Formula, Symmetry, Method, Formation energy from the elements [eV atom⁻¹]
Ca2Ti2MnO8, C2/m, PBEsol, -2.91